Formula	Space group	Case	Theory	Paramagnetic DMFT band gap [eV]	Mass enhancement m*/m from DFT+DMFT	Sommerfeld coefficient γ per formula unit from DMFT [mJ/(mol K²)]	Largest screened local moment along one axis from paramagnetic DMFT [μ_B]
La3Ti4O12	R-3c	double counting: following, kelvin: 600	r2SCAN+DMFT at 600 K, paramagnetic	0.0	1.22	16.7	0.15